Relaxed structures from a DFT study of these cases:
- a 2-atom Co cluster on α-cristobalite SiO2(101) with 4.9 NH2 per nm²
- a single Co adatom on α-cristobalite SiO2(101) with 4.9 NH2 per nm²
- a 3-atom Co cluster on α-cristobalite SiO2(101) with 4.9 NH2 per nm²
- a 4-atom Co cluster on α-cristobalite SiO2(101) with 4.9 NH2 per nm²
- a 5-atom Co cluster on α-cristobalite SiO2(101) with 4.9 NH2 per nm²
- a 6-atom Co cluster on α-cristobalite SiO2(101) with 4.9 NH2 per nm²

They can include metastable forms and reference structures, such as a clean host or a free molecule. Learned potentials proposed many of the starting structures, and made any amorphous part.

A slab (Co3H24N8O56Si32, net moment 5 μB), relaxed in PBEsol with the first 40 atoms held:
123
Lattice="12.8567 0 0 -2.0524 12.6918 0 0 0 27.6" pbc="T T F"
H 7.08 2.814 2
H 3.353 5.987 2
H -0.375 9.16 2
H 8.755 12.333 2
H 1.73 0.184 2.474
H 10.859 3.357 2.474
H 7.132 6.53 2.474
H 3.405 9.703 2.474
O 5.86 1.102 3.332
O 2.133 4.275 3.332
O 11.262 7.448 3.332
O 7.535 10.621 3.332
Si 6.589 2.542 3.355
Si 2.862 5.715 3.355
Si -0.866 8.888 3.355
Si 8.264 12.061 3.355
Si 2.254 0.294 3.843
O 9.267 0.518 3.774
Si 11.383 3.467 3.843
O 5.539 3.691 3.774
Si 7.656 6.64 3.843
O 1.812 6.864 3.774
Si 3.929 9.813 3.843
O 10.941 10.037 3.774
O 0 2.816 3.898
O 9.129 5.989 3.898
O 5.402 9.162 3.898
O 1.675 12.335 3.898
Si 5.232 0.017 4.345
O 2.383 1.84 4.29
Si 1.505 3.19 4.345
O 11.512 5.013 4.29
Si 10.634 6.363 4.345
O 7.785 8.186 4.29
Si 6.907 9.536 4.345
O 4.058 11.359 4.29
O 7.806 2.578 4.414
O 4.078 5.75 4.414
O 0.351 8.923 4.414
O 9.48 12.096 4.414
Si 9.11 1.718 4.872
O 10.415 2.677 4.882
Si 5.377 4.893 4.85
O 6.686 5.848 4.883
Si 1.651 8.064 4.857
O 2.96 9.021 4.882
Si 10.783 11.239 4.864
O -0.766 12.195 4.882
O 1.547 3.85 5.813
O 5.196 0.647 5.852
O 10.69 6.972 5.855
O 6.948 10.128 5.854
O 5.15 4.296 6.339
O 8.948 1.155 6.39
O 1.435 7.481 6.35
O 10.59 10.685 6.377
O 0.272 2.115 7.336
Si 0.975 3.577 7.294
O 9.367 5.264 7.342
Si 4.695 0.382 7.373
Si 10.139 6.689 7.353
O 5.628 8.46 7.435
Si 6.38 9.893 7.351
O 1.893 11.636 7.42
O -0.09 4.729 7.666
O 5.34 11.083 7.689
O 7.291 3.756 7.821
Si 5.826 4.429 7.806
O 9.094 7.867 7.753
Si 9.534 1.287 7.907
O 3.64 1.509 7.897
O 3.532 6.949 7.874
Si 2.045 7.599 7.85
Si -1.671 10.819 7.885
O 11.026 0.665 8.027
O -0.199 10.148 7.979
O 2.225 3.679 8.319
O 5.976 5.986 8.257
O 2.202 9.147 8.323
O 5.957 0.445 8.386
Si 12.553 1.07 8.442
O 9.637 2.827 8.414
Si 8.756 4.191 8.397
Si 5.024 7.293 8.387
O 7.598 9.953 8.426
Si 1.324 10.508 8.439
O -1.527 12.359 8.387
O 11.303 6.705 8.485
Si 3.488 2.828 8.847
Si 8.885 9.051 8.842
Si 5.173 12.224 8.843
O 8.565 0.456 8.917
O 4.888 3.634 8.859
Si -0.225 5.832 8.87
O 1.071 6.811 8.861
O 10.191 10.023 8.894
N -0.041 1.779 9.982
N 8.777 4.868 9.968
H -0.245 2.789 10.085
H 8.253 5.74 10.082
N 5.069 7.747 10.086
N 1.527 11.053 10.057
H 4.727 8.705 10.271
H 0.997 11.886 10.318
N -0.345 5.064 10.384
H 6.042 7.706 10.439
N 8.526 8.333 10.366
N 4.873 11.499 10.361
N 3.09 2.515 10.524
H 2.114 2.166 10.606
H 3.875 11.372 10.57
H 8.549 4.239 10.739
H 9.26 7.723 10.733
H 12.461 1.28 10.798
H 1.397 10.334 10.773
H 11.622 5.108 10.878
H 0.471 5.18 11.02
H 3.73 1.917 11.06
Co 3.946 6.483 11.138
H 8.247 8.98 11.105
H 5.378 11.839 11.175
Co 3.131 4.341 11.365
Co 2.459 5.944 12.534

A slab (Co3H24N8O56Si32, net moment 5 μB), relaxed in rev-vdW-DF2 with the first 40 atoms held:
123
Lattice="12.8567 0 0 -2.0524 12.6918 0 0 0 27.6" pbc="T T F"
H 7.08 2.814 2
H 3.353 5.987 2
H -0.375 9.16 2
H 8.755 12.333 2
H 1.73 0.184 2.474
H 10.859 3.357 2.474
H 7.132 6.53 2.474
H 3.405 9.703 2.474
O 5.86 1.102 3.332
O 2.133 4.275 3.332
O 11.262 7.448 3.332
O 7.535 10.621 3.332
Si 6.589 2.542 3.355
Si 2.862 5.715 3.355
Si -0.866 8.888 3.355
Si 8.264 12.061 3.355
Si 2.254 0.294 3.843
O 9.267 0.518 3.774
Si 11.383 3.467 3.843
O 5.539 3.691 3.774
Si 7.656 6.64 3.843
O 1.812 6.864 3.774
Si 3.929 9.813 3.843
O 10.941 10.037 3.774
O 0 2.816 3.898
O 9.129 5.989 3.898
O 5.402 9.162 3.898
O 1.675 12.335 3.898
Si 5.232 0.017 4.345
O 2.383 1.84 4.29
Si 1.505 3.19 4.345
O 11.512 5.013 4.29
Si 10.634 6.363 4.345
O 7.785 8.186 4.29
Si 6.907 9.536 4.345
O 4.058 11.359 4.29
O 7.806 2.578 4.414
O 4.078 5.75 4.414
O 0.351 8.923 4.414
O 9.48 12.096 4.414
Si 9.108 1.715 4.875
O 10.416 2.676 4.892
Si 5.376 4.89 4.856
O 6.687 5.848 4.893
Si 1.65 8.061 4.865
O 2.962 9.021 4.892
Si 10.78 11.236 4.867
O -0.765 12.194 4.892
O 1.546 3.85 5.82
O 5.208 0.655 5.853
O 10.686 6.988 5.852
O 6.951 10.149 5.85
O 5.146 4.276 6.339
O 8.93 1.127 6.383
O 1.43 7.465 6.356
O 10.571 10.654 6.37
O 0.273 2.102 7.338
Si 0.973 3.571 7.305
O 9.382 5.249 7.332
Si 10.13 6.691 7.349
Si 6.376 9.891 7.344
Si 4.69 0.368 7.369
O 5.643 8.44 7.391
O 1.899 11.612 7.391
O -0.101 4.719 7.687
O 5.315 11.063 7.7
O 7.308 3.721 7.804
Si 5.84 4.401 7.802
O 9.062 7.851 7.757
Si 9.548 1.249 7.891
O 3.618 1.489 7.884
O 3.548 6.916 7.867
Si 2.06 7.576 7.853
O -0.188 10.092 7.927
Si -1.661 10.779 7.869
O 11.036 0.604 7.976
O 6 5.963 8.25
O 2.22 3.666 8.345
O 2.228 9.129 8.324
O 5.941 0.433 8.403
Si 12.557 1.025 8.419
O 9.678 2.798 8.382
Si 8.78 4.156 8.378
Si 5.048 7.277 8.361
O 7.59 9.955 8.43
Si 1.325 10.482 8.414
O -1.494 12.326 8.358
O 11.304 6.728 8.475
Si 8.875 9.043 8.85
O 8.57 0.438 8.913
Si 3.49 2.803 8.851
O 4.894 3.608 8.855
Si -0.236 5.841 8.882
O 1.084 6.794 8.875
O 10.201 9.995 8.892
Si 5.167 12.215 8.855
N -0.081 1.704 9.981
N 8.797 4.813 9.963
N 1.473 11.054 10.032
H -0.303 2.701 10.112
H 8.239 5.659 10.105
N 5.087 7.757 10.056
H 4.729 8.71 10.23
H 0.922 11.879 10.271
N -0.398 5.102 10.407
H 6.058 7.738 10.414
N 8.512 8.335 10.381
N 4.897 11.504 10.388
N 3.141 2.473 10.539
H 3.916 11.377 10.648
H 2.182 2.105 10.663
H 8.609 4.163 10.726
H 12.441 1.172 10.784
H 9.233 7.715 10.755
H 1.352 10.347 10.76
H 11.55 5.123 10.866
H 3.81 1.874 11.037
H 0.386 5.213 11.07
H 8.237 8.986 11.118
Co 3.993 6.484 11.192
H 5.449 11.819 11.181
Co 3.202 4.316 11.448
Co 2.531 5.918 12.642

A slab (Co3H24N8O56Si32, net moment 5 μB), relaxed in PBEsol with the first 40 atoms held:
123
Lattice="12.8567 0 0 -2.0524 12.6918 0 0 0 27.6" pbc="T T F"
H 7.08 2.814 2
H 3.353 5.987 2
H -0.375 9.16 2
H 8.755 12.333 2
H 1.73 0.184 2.474
H 10.859 3.357 2.474
H 7.132 6.53 2.474
H 3.405 9.703 2.474
O 5.86 1.102 3.332
O 2.133 4.275 3.332
O 11.262 7.448 3.332
O 7.535 10.621 3.332
Si 6.589 2.542 3.355
Si 2.862 5.715 3.355
Si -0.866 8.888 3.355
Si 8.264 12.061 3.355
Si 2.254 0.294 3.843
O 9.267 0.518 3.774
Si 11.383 3.467 3.843
O 5.539 3.691 3.774
Si 7.656 6.64 3.843
O 1.812 6.864 3.774
Si 3.929 9.813 3.843
O 10.941 10.037 3.774
O 0 2.816 3.898
O 9.129 5.989 3.898
O 5.402 9.162 3.898
O 1.675 12.335 3.898
Si 5.232 0.017 4.345
O 2.383 1.84 4.29
Si 1.505 3.19 4.345
O 11.512 5.013 4.29
Si 10.634 6.363 4.345
O 7.785 8.186 4.29
Si 6.907 9.536 4.345
O 4.058 11.359 4.29
O 7.806 2.578 4.414
O 4.078 5.75 4.414
O 0.351 8.923 4.414
O 9.48 12.096 4.414
Si 9.106 1.719 4.863
O 10.416 2.673 4.883
Si 5.384 4.894 4.862
O 6.688 5.852 4.881
Si 1.653 8.066 4.867
O 2.961 9.023 4.88
Si 10.777 11.232 4.859
O -0.772 12.193 4.884
O 5.255 0.648 5.844
O 10.687 7.026 5.816
O 6.973 10.181 5.826
O 1.464 3.781 5.862
O 10.549 10.613 6.341
O 8.891 1.167 6.375
O 5.22 4.335 6.377
O 1.482 7.519 6.39
Si 4.703 0.383 7.343
O 9.453 5.286 7.342
Si 10.127 6.758 7.303
O 5.621 8.506 7.336
Si 6.398 9.928 7.312
O 1.844 11.67 7.349
Si 1.006 3.584 7.407
O 0.268 2.153 7.583
O 9.028 7.891 7.666
O 5.361 11.117 7.664
O 3.684 1.566 7.783
O -0.043 4.755 7.83
Si -1.685 10.733 7.834
O 10.999 0.636 7.895
Si 9.518 1.291 7.87
Si 5.839 4.521 7.873
Si 2.083 7.698 7.894
O -0.201 10.087 7.884
O 7.324 3.886 7.983
O 3.549 7.029 8.016
O 2.324 3.738 8.339
O 5.937 6.069 8.34
O 11.362 6.886 8.346
O -1.537 12.286 8.276
O 5.92 0.412 8.415
O 9.656 2.828 8.381
Si 8.85 4.24 8.432
Si 5.072 7.442 8.433
O 2.213 9.248 8.366
O 7.606 9.962 8.393
Si 1.269 10.574 8.403
Si 12.499 0.946 8.461
Si 3.543 2.793 8.835
Si 8.87 9.028 8.827
Si 5.177 12.232 8.835
O 8.554 0.486 8.908
O 4.882 3.71 8.902
Si -0.229 5.999 8.852
O 1.088 6.934 8.934
O 10.215 9.948 8.893
N 9.109 4.927 9.983
N 5.305 8.118 9.99
N 1.317 11.243 9.984
H 8.85 5.917 10.113
H 5.104 9.122 10.106
H 0.656 12.018 10.149
N 12.483 1.275 10.161
N 8.579 8.273 10.335
N 3.283 2.16 10.438
N 4.905 11.488 10.353
H 11.933 2.084 10.502
H 11.234 5.183 10.498
N -0.624 5.492 10.483
H 7.571 8.17 10.526
H 3.776 1.274 10.605
H 3.924 11.472 10.646
H 12.275 0.46 10.751
Co 1.338 2.038 10.843
H 8.82 4.384 10.797
H 4.938 7.598 10.787
H 1.224 10.577 10.752
H -0.546 6.283 11.141
H 5.512 11.735 11.131
H 3.524 2.805 11.202
H 9.065 8.633 11.154
Co 0.393 4.073 11.392
Co 0.92 2.702 12.876

A slab (Co3H24N8O56Si32, net moment 5 μB), relaxed in rev-vdW-DF2 with the first 40 atoms held:
123
Lattice="12.8567 0 0 -2.0524 12.6918 0 0 0 27.6" pbc="T T F"
H 7.08 2.814 2
H 3.353 5.987 2
H -0.375 9.16 2
H 8.755 12.333 2
H 1.73 0.184 2.474
H 10.859 3.357 2.474
H 7.132 6.53 2.474
H 3.405 9.703 2.474
O 5.86 1.102 3.332
O 2.133 4.275 3.332
O 11.262 7.448 3.332
O 7.535 10.621 3.332
Si 6.589 2.542 3.355
Si 2.862 5.715 3.355
Si -0.866 8.888 3.355
Si 8.264 12.061 3.355
Si 2.254 0.294 3.843
O 9.267 0.518 3.774
Si 11.383 3.467 3.843
O 5.539 3.691 3.774
Si 7.656 6.64 3.843
O 1.812 6.864 3.774
Si 3.929 9.813 3.843
O 10.941 10.037 3.774
O 0 2.816 3.898
O 9.129 5.989 3.898
O 5.402 9.162 3.898
O 1.675 12.335 3.898
Si 5.232 0.017 4.345
O 2.383 1.84 4.29
Si 1.505 3.19 4.345
O 11.512 5.013 4.29
Si 10.634 6.363 4.345
O 7.785 8.186 4.29
Si 6.907 9.536 4.345
O 4.058 11.359 4.29
O 7.806 2.578 4.414
O 4.078 5.75 4.414
O 0.351 8.923 4.414
O 9.48 12.096 4.414
Si 9.104 1.716 4.867
O 10.417 2.673 4.894
Si 5.382 4.89 4.867
O 6.69 5.851 4.891
Si 1.652 8.063 4.871
O 2.962 9.023 4.891
Si 10.776 11.23 4.864
O -0.771 12.194 4.894
O 5.265 0.659 5.842
O 10.68 7.033 5.818
O 6.97 10.189 5.829
O 1.47 3.799 5.862
O 10.549 10.593 6.342
O 8.875 1.14 6.369
O 5.208 4.306 6.373
O 1.47 7.486 6.383
Si 4.713 0.375 7.341
O 9.463 5.276 7.348
Si 10.13 6.757 7.313
O 5.648 8.485 7.336
Si 6.403 9.923 7.321
O 1.877 11.644 7.336
Si 1.009 3.577 7.407
O 0.278 2.133 7.549
O 9.025 7.882 7.699
O 5.346 11.096 7.691
O 11.018 0.581 7.836
O 3.67 1.543 7.78
O -0.168 10.053 7.849
Si -1.651 10.711 7.825
Si 9.538 1.253 7.852
O 7.345 3.821 7.929
Si 5.862 4.477 7.859
O -0.053 4.729 7.861
Si 2.113 7.655 7.875
O 3.578 6.966 7.951
O 9.706 2.798 8.348
O 5.985 6.032 8.316
O 11.378 6.887 8.348
O 2.265 9.213 8.33
O -1.486 12.273 8.252
O 5.93 0.42 8.419
Si 12.512 0.915 8.419
O 2.32 3.715 8.357
Si 8.864 4.195 8.41
Si 5.093 7.393 8.409
O 7.618 9.969 8.402
Si 1.307 10.532 8.382
Si 3.552 2.771 8.84
Si 8.884 9.04 8.85
O 8.578 0.464 8.908
O 4.899 3.683 8.9
Si -0.219 5.996 8.867
O 1.121 6.907 8.932
O 10.245 9.945 8.896
Si 5.18 12.23 8.856
N 9.074 4.851 9.983
N 5.272 8.045 9.985
N 1.343 11.178 9.977
N 12.464 1.257 10.123
H 8.789 5.824 10.143
H 5.04 9.034 10.125
H 0.665 11.927 10.171
H 11.843 2.019 10.432
N 3.3 2.127 10.444
N 8.619 8.325 10.383
N 4.913 11.521 10.391
N -0.598 5.526 10.517
H 3.774 1.23 10.588
H 11.271 5.206 10.561
H 7.631 8.203 10.626
H 12.273 0.432 10.704
H 1.291 10.496 10.735
H 3.944 11.502 10.713
H 8.812 4.275 10.783
H 4.925 7.492 10.768
Co 1.319 2.035 10.908
H -0.522 6.339 11.148
H 3.591 2.757 11.202
H 9.152 8.669 11.178
H 5.551 11.732 11.153
Co 0.415 4.105 11.498
Co 0.909 2.67 12.964

A slab (Co4H24N8O56Si32, net moment 8 μB), relaxed in r2SCAN+rVV10 with the first 40 atoms held:
124
Lattice="12.8567 0 0 -2.0524 12.6918 0 0 0 27.6" pbc="T T F"
H 7.08 2.814 2
H 3.353 5.987 2
H -0.375 9.16 2
H 8.755 12.333 2
H 1.73 0.184 2.474
H 10.859 3.357 2.474
H 7.132 6.53 2.474
H 3.405 9.703 2.474
O 5.86 1.102 3.332
O 2.133 4.275 3.332
O 11.262 7.448 3.332
O 7.535 10.621 3.332
Si 6.589 2.542 3.355
Si 2.862 5.715 3.355
Si -0.866 8.888 3.355
Si 8.264 12.061 3.355
Si 2.254 0.294 3.843
O 9.267 0.518 3.774
Si 11.383 3.467 3.843
O 5.539 3.691 3.774
Si 7.656 6.64 3.843
O 1.812 6.864 3.774
Si 3.929 9.813 3.843
O 10.941 10.037 3.774
O 0 2.816 3.898
O 9.129 5.989 3.898
O 5.402 9.162 3.898
O 1.675 12.335 3.898
Si 5.232 0.017 4.345
O 2.383 1.84 4.29
Si 1.505 3.19 4.345
O 11.512 5.013 4.29
Si 10.634 6.363 4.345
O 7.785 8.186 4.29
Si 6.907 9.536 4.345
O 4.058 11.359 4.29
O 7.806 2.578 4.414
O 4.078 5.75 4.414
O 0.351 8.923 4.414
O 9.48 12.096 4.414
Si 9.101 1.721 4.845
Si 5.376 4.894 4.837
Si 1.65 8.065 4.847
O 10.408 2.672 4.866
O 6.682 5.845 4.866
O 2.953 9.018 4.864
Si 10.78 11.238 4.857
O -0.774 12.194 4.865
O 5.276 0.655 5.824
O 1.534 3.803 5.844
O 10.691 6.986 5.832
O 6.901 10.148 5.843
O 8.876 1.157 6.335
O 5.158 4.297 6.315
O 1.446 7.475 6.335
O 10.615 10.672 6.365
Si 4.703 0.342 7.293
O 0.18 2.107 7.315
Si 0.948 3.525 7.319
O 9.338 5.297 7.308
Si 10.086 6.733 7.3
Si 6.341 9.889 7.338
O 1.963 11.573 7.277
O 5.563 8.473 7.371
O 9.044 7.911 7.642
O 3.603 1.472 7.669
O -0.072 4.701 7.738
Si 9.479 1.29 7.827
Si 5.771 4.448 7.798
Si 2.042 7.622 7.833
O 5.326 11.065 7.774
O 10.945 0.624 7.874
O 7.247 3.802 7.854
O 3.506 6.953 7.93
Si -1.691 10.816 7.883
O -0.202 10.21 8.033
O 5.906 5.989 8.243
O 9.642 2.847 8.275
Si 8.742 4.184 8.317
O 2.176 9.17 8.27
O 5.889 0.45 8.38
Si 12.433 1.035 8.374
O 2.151 3.536 8.412
O 11.274 6.76 8.401
Si 5.018 7.339 8.395
O 7.571 9.915 8.387
Si 1.34 10.558 8.381
O -1.612 12.36 8.359
Si 3.468 2.666 8.742
O 8.493 0.525 8.836
O 4.774 3.618 8.763
Si -0.278 5.894 8.814
O 1.026 6.852 8.829
Si 8.865 9.036 8.805
Si 5.126 12.269 8.846
O 10.183 9.981 8.863
N 12.529 1.722 9.932
N 1.484 11.301 9.916
N 8.781 4.805 9.956
H 8.63 5.818 10.015
N 5.217 7.856 10.004
H 12.037 2.598 10.068
N -0.61 5.202 10.347
N 8.633 8.275 10.311
H 4.656 8.634 10.328
H 2.439 11.336 10.274
H 3.463 0.99 10.364
N 3.434 2.013 10.357
H 9.691 4.624 10.384
N 4.76 11.638 10.389
H 7.667 8.123 10.584
H 0.873 10.953 10.642
H 12.343 1.113 10.717
H 5.225 7.113 10.701
H 0.153 4.679 10.761
H 5.449 11.004 10.776
H 2.633 2.296 10.913
H 11.896 5.845 11.046
H 9.184 8.569 11.102
H 4.592 12.382 11.073
Co 5.14 2.844 11.181
Co 7.353 4.013 11.154
Co 6.89 2.199 12.331
Co 5.646 4.572 12.451

A slab (Co4H24N8O56Si32, net moment 8 μB), relaxed in r2SCAN+rVV10 with the first 40 atoms held:
124
Lattice="12.8567 0 0 -2.0524 12.6918 0 0 0 27.6" pbc="T T F"
H 7.08 2.814 2
H 3.353 5.987 2
H -0.375 9.16 2
H 8.755 12.333 2
H 1.73 0.184 2.474
H 10.859 3.357 2.474
H 7.132 6.53 2.474
H 3.405 9.703 2.474
O 5.86 1.102 3.332
O 2.133 4.275 3.332
O 11.262 7.448 3.332
O 7.535 10.621 3.332
Si 6.589 2.542 3.355
Si 2.862 5.715 3.355
Si -0.866 8.888 3.355
Si 8.264 12.061 3.355
Si 2.254 0.294 3.843
O 9.267 0.518 3.774
Si 11.383 3.467 3.843
O 5.539 3.691 3.774
Si 7.656 6.64 3.843
O 1.812 6.864 3.774
Si 3.929 9.813 3.843
O 10.941 10.037 3.774
O 0 2.816 3.898
O 9.129 5.989 3.898
O 5.402 9.162 3.898
O 1.675 12.335 3.898
Si 5.232 0.017 4.345
O 2.383 1.84 4.29
Si 1.505 3.19 4.345
O 11.512 5.013 4.29
Si 10.634 6.363 4.345
O 7.785 8.186 4.29
Si 6.907 9.536 4.345
O 4.058 11.359 4.29
O 7.806 2.578 4.414
O 4.078 5.75 4.414
O 0.351 8.923 4.414
O 9.48 12.096 4.414
Si 9.104 1.722 4.834
Si 5.378 4.894 4.847
O 10.408 2.674 4.867
O 6.681 5.849 4.864
Si 1.647 8.065 4.851
O 2.954 9.017 4.866
Si 10.781 11.238 4.855
O -0.773 12.192 4.864
O 5.264 0.653 5.823
O 1.549 3.79 5.847
O 10.676 7 5.824
O 6.897 10.161 5.841
O 8.882 1.121 6.311
O 5.199 4.313 6.339
O 1.43 7.496 6.346
O 10.603 10.666 6.357
Si 4.682 0.381 7.297
O 0.243 2.06 7.326
Si 0.975 3.498 7.328
O 9.363 5.301 7.316
Si 10.11 6.738 7.307
O 5.587 8.452 7.344
Si 6.358 9.871 7.335
O 1.916 11.622 7.323
O 3.643 1.539 7.694
O -0.082 4.665 7.7
O 9.066 7.905 7.683
O 10.989 0.61 7.84
Si 9.53 1.277 7.778
Si 5.774 4.451 7.844
Si 2.021 7.611 7.847
O 5.31 11.016 7.81
O 7.265 3.832 7.942
O 3.497 6.957 7.901
Si -1.66 10.799 7.86
O -0.182 10.158 7.962
O 9.684 2.834 8.192
Si 8.791 4.172 8.323
O 5.892 5.998 8.309
O 2.165 9.152 8.333
O -1.536 12.343 8.328
O 5.91 0.442 8.351
Si 12.469 0.997 8.378
O 2.155 3.536 8.436
O 11.33 6.772 8.365
Si 5.001 7.346 8.373
O 7.584 9.912 8.382
Si 1.337 10.547 8.39
O 8.549 0.494 8.79
Si 3.48 2.69 8.838
O 4.785 3.648 8.818
Si -0.268 5.839 8.799
O 1.036 6.809 8.849
Si 8.889 9.054 8.822
Si 5.158 12.298 8.782
O 10.209 9.993 8.859
N 1.566 11.221 9.943
N 12.431 1.632 9.965
N 8.955 4.708 9.978
N 5.132 7.954 9.968
H 1.315 12.199 10.078
H 9.95 4.824 10.218
H 8.503 5.603 10.169
H 4.539 8.744 10.189
N -0.64 5.085 10.279
H 11.517 1.825 10.372
N 3.303 1.984 10.377
H -0.341 4.122 10.389
N 8.634 8.363 10.353
N 4.895 11.914 10.466
H 3.929 11.632 10.644
H 0.119 1.125 10.65
H 5.05 7.266 10.706
H 7.673 8.293 10.662
H 1.256 10.685 10.742
H 2.514 2.29 10.929
H 5.529 11.23 10.871
H 4.145 1.986 10.955
H 9.247 8.598 11.117
Co 8.274 3.285 11.235
H -0.557 5.583 11.152
Co 7.414 0.948 11.463
Co 6.559 2.683 12.488
Co 9.093 1.775 12.624

A slab (Co4H24N8O56Si32, net moment 8 μB), relaxed in r2SCAN+rVV10 with the first 40 atoms held:
124
Lattice="12.8567 0 0 -2.0524 12.6918 0 0 0 27.6" pbc="T T F"
H 7.08 2.814 2
H 3.353 5.987 2
H -0.375 9.16 2
H 8.755 12.333 2
H 1.73 0.184 2.474
H 10.859 3.357 2.474
H 7.132 6.53 2.474
H 3.405 9.703 2.474
O 5.86 1.102 3.332
O 2.133 4.275 3.332
O 11.262 7.448 3.332
O 7.535 10.621 3.332
Si 6.589 2.542 3.355
Si 2.862 5.715 3.355
Si -0.866 8.888 3.355
Si 8.264 12.061 3.355
Si 2.254 0.294 3.843
O 9.267 0.518 3.774
Si 11.383 3.467 3.843
O 5.539 3.691 3.774
Si 7.656 6.64 3.843
O 1.812 6.864 3.774
Si 3.929 9.813 3.843
O 10.941 10.037 3.774
O 0 2.816 3.898
O 9.129 5.989 3.898
O 5.402 9.162 3.898
O 1.675 12.335 3.898
Si 5.232 0.017 4.345
O 2.383 1.84 4.29
Si 1.505 3.19 4.345
O 11.512 5.013 4.29
Si 10.634 6.363 4.345
O 7.785 8.186 4.29
Si 6.907 9.536 4.345
O 4.058 11.359 4.29
O 7.806 2.578 4.414
O 4.078 5.75 4.414
O 0.351 8.923 4.414
O 9.48 12.096 4.414
Si 9.103 1.721 4.835
Si 5.377 4.892 4.849
Si 1.649 8.066 4.849
O 10.407 2.674 4.867
O 6.681 5.848 4.865
O 2.954 9.018 4.866
Si 10.781 11.238 4.856
O -0.774 12.194 4.865
O 5.276 0.659 5.818
O 1.545 3.8 5.844
O 10.677 6.991 5.829
O 6.89 10.164 5.841
O 8.874 1.118 6.309
O 5.192 4.309 6.34
O 1.438 7.494 6.343
O 10.611 10.662 6.357
Si 4.698 0.395 7.294
O 0.235 2.088 7.335
Si 0.991 3.514 7.333
O 9.376 5.285 7.33
Si 10.108 6.731 7.312
Si 6.361 9.877 7.339
O 1.929 11.637 7.324
O 5.606 8.448 7.352
O 3.652 1.555 7.668
O -0.055 4.682 7.733
O 9.055 7.89 7.684
O 11.011 0.588 7.779
Si 9.548 1.248 7.768
Si 5.777 4.436 7.842
Si 2.04 7.623 7.838
O 5.307 11.01 7.829
O 7.268 3.81 7.919
O 3.511 6.959 7.9
Si -1.652 10.792 7.861
O -0.168 10.165 7.961
O 9.689 2.808 8.194
O 5.933 0.462 8.339
Si 8.792 4.143 8.31
O 5.903 5.984 8.306
O 2.187 9.166 8.313
O -1.544 12.334 8.342
Si 12.476 0.994 8.359
O 2.177 3.543 8.43
O 11.321 6.776 8.379
Si 5.019 7.337 8.374
O 7.599 9.92 8.373
Si 1.353 10.557 8.386
O 8.589 0.452 8.786
Si 3.493 2.68 8.841
O 4.801 3.635 8.832
Si -0.258 5.873 8.808
O 1.048 6.837 8.846
Si 8.892 9.048 8.818
Si 5.168 12.305 8.797
O 10.223 9.973 8.855
N 12.472 1.619 9.948
N 1.586 11.222 9.942
N 8.91 4.652 9.981
N 5.156 7.935 9.972
H 11.776 2.333 10.14
H 1.367 12.209 10.075
H 8.486 5.564 10.163
H 4.589 8.743 10.194
H 9.896 4.729 10.26
N -0.635 5.16 10.316
N 3.321 1.958 10.362
N 8.642 8.356 10.351
N 4.853 11.915 10.468
H -0.041 4.393 10.608
H 7.676 8.255 10.639
H 3.887 11.606 10.601
H 12.392 0.927 10.682
H 5.052 7.248 10.709
H 1.259 10.696 10.74
H 2.42 1.985 10.816
H 5.49 11.249 10.897
H 4.091 2.045 11.022
H -0.784 5.774 11.105
H 9.218 8.65 11.123
Co 8.147 3.286 11.257
Co 7.258 0.961 11.495
Co 8.973 1.779 12.62
Co 6.466 2.724 12.553
